We ran r2SCAN+rVV10 on barite-type KClO4 and found that its density is 2.68 g/cm³, its energy above competing phases is 6 meV/atom and its cohesive energy is 3.07 eV/atom. Experiment gives it a density of 2520 kg/m³ (298 K).

We ran r2SCAN meta-GGA on C2 Cd1 O5 (C2) and found that its density is 3.92 g/cm³, its energy above competing phases is 109 meV/atom and its cohesive energy is 5.16 eV/atom.

When O5 V2 (Fdd2) is calculated with r2SCAN+U, the density is 2.37 g/cm³ and the energy above competing phases is 51 meV/atom. Experimentally, O5 V2 (Pmmn) has a density of 3.357 g/cm³.

We ran r2SCAN+rVV10 on Ca1 Eu1 Li4 Pb2 (P4/mmm) and found that its density is 6.07 g/cm³, its energy above competing phases is 4 meV/atom, its cohesive energy is 2.67 eV/atom and its states at Fermi level is 0.07 per eV per atom.